Calculated properties

Compound	Symmetry	Functional	Weiss temperature [K]
Ag₂ZnAuF₆	P-1	r2SCAN	-9.8
TiTaO₄	I4₁md	r2SCAN+U	10